DFT results

Within r²SCAN, the Mössbauer hyperfine parameters of 197Au in Am4AuPd3 [Pmm2] is found to have an Au Mössbauer ΔEQ of 1.97 mm/s, an Au-site Vzz of 18.5 ×10²¹ V/m² and a (Vxx − Vyy)/Vzz at the Au site of 0.08. The Mössbauer hyperfine parameters of 197Au in AuGa2NiSr [P4/nmm] was studied in r²SCAN, where its Au Mössbauer ΔEQ equals -0.44 mm/s, its Au-site Vzz equals -4.19 ×10²¹ V/m² and its (Vxx − Vyy)/Vzz at the Au site equals 0.00. The Mössbauer hyperfine parameters of 197Au in Au2CLa8Ru [P-1] was studied in r²SCAN, where its Au Mössbauer ΔEQ equals -1.16 mm/s, its Au-site Vzz equals -11.0 ×10²¹ V/m² and its (Vxx − Vyy)/Vzz at the Au site equals 0.03. The 197Au Mössbauer spectrum of Sr5PtAu [P21/m] was studied in r²SCAN, where its Au Mössbauer ΔEQ equals -1.08 mm/s, its Au-site Vzz equals -10.2 ×10²¹ V/m² and its (Vxx − Vyy)/Vzz at the Au site equals 0.00. The Mössbauer hyperfine parameters of 197Au in AuSiY2 [P21/m] was studied in r²SCAN, where its Au Mössbauer ΔEQ equals 2.17 mm/s, its Au-site Vzz equals 19.2 ×10²¹ V/m² and its (Vxx − Vyy)/Vzz at the Au site equals 0.64. Within r²SCAN, the Mössbauer hyperfine parameters of 197Au in AgAuCa2 [P21/m] is found to have an Au Mössbauer ΔEQ of 1.46 mm/s, an Au-site Vzz of 13.4 ×10²¹ V/m² and a (Vxx − Vyy)/Vzz at the Au site of 0.44. The Mössbauer hyperfine parameters of 197Au in AuNi2Pt8 [C2/m] was studied in r²SCAN, where its Au Mössbauer ΔEQ equals 0.34 mm/s, its Au-site Vzz equals 2.97 ×10²¹ V/m² and its (Vxx − Vyy)/Vzz at the Au site equals 0.64. The Mössbauer hyperfine parameters of 193Ir in HfIr2Mg [P4/mmm] was studied in r²SCAN, where its Ir Mössbauer ΔEQ equals 2.10 mm/s, its Ir-site Vzz equals 13.2 ×10²¹ V/m² and its (Vxx − Vyy)/Vzz at the Ir site equals 0.41.